Simulation summary

r2SCAN+rVV10 run on amorphous SiO2 with 4.1 Si-CH3 per nm², band of the symmetric Si-C stretch of CH3 bonded to Si (mixed with the rock of CH3 bonded to Si; motion of the slab's own bonds; one mode per cell), 1.5 nm² cell (remark: one small patch, and a learned potential made the glass; less sure, as it couples to atoms that were held) finished: contribution of the assigned motion to the band = 56 %
r2SCAN+rVV10 run on clean (100) face of silicon with p(2×2)-ordered buckled dimers, band of the torsion of CH3 bonded to N (one mode per cell) at the reacting site after the step Hf(NEtMe)4 → Hf(NEtMe)3* + NEtMe*, 1.2 nm² per periodic cell (remark: the product may have lower forms) finished: contribution of the assigned motion to the band = 73 %
r2SCAN+rVV10 run on β-Si3N4(0001) surface terminated with 6.0 NH2 and 6.0 NH per nm², band of the rock of NH2 bonded to Si (3 modes per cell) at the reacting site after the step N-H* + Hf(MeCp)2Me(OMe) → N-Hf(MeCp)2(OMe)* + CH4, 1.5 nm² per periodic cell (remark: the product may have lower forms) finished: contribution of the assigned motion to the band = 80 %
r2SCAN+rVV10 run on hydroxylated α-Al2O3(0001) surface with 15.3 bridging OH groups per nm², band of the Al-O stretch of OH bonded to two Al (mixed with the bend of OH bonded to two Al; 2 modes per cell) at the reacting site after the step O-H* + O-MoF5* → (O)2MoF4* + HF (earlier: MoF6 binds at O-H and loses F as HF), 1.4 nm² per periodic cell (remark: the product may have lower forms; less sure, as it couples to atoms that were held) finished: contribution of the assigned motion to the band = 29 %
r2SCAN+rVV10 run on HfO2(-111) (monoclinic, hydroxylated, terminal OH 2.3/nm², bridging OH 2.3/nm²), band of the torsion of OH bonded to Hf (one mode per cell) at the reacting site before the step O-H* + ZnEt2 → O-ZnEt* + C2H6, 1.3 nm² per periodic cell finished: contribution of the assigned motion to the band = 71 %
r2SCAN+rVV10 run on dimerized Ge(100)-(2×1) slab with one Ge–OH and one Ge–H bond per dimer (all Ge–OH on the same side of the row), band of the bend of OH bonded to Ge (mixed with the rock of CH3 bonded to C; the higher in wavenumber of 2 such; one mode per cell) at the reacting site after the step O-H* + Hf(NEtMe)4 → O-Hf(NEtMe)3* + HNEtMe, 1.3 nm² per periodic cell (remark: the product may have lower forms) finished: contribution of the assigned motion to the band = 56 %